Simulation summary

* near-interface Al_In in an a-HfO2/a-In2O3 stack, 3.0 Å into the amorphous In2O3 from interface 1: HSE06 hybrid DFT (remark: one site in one model; the glass itself may hold the carrier; this method missed its lab check) (+2/0) charge transition level above the a-In2O3 VBM 1.58 eV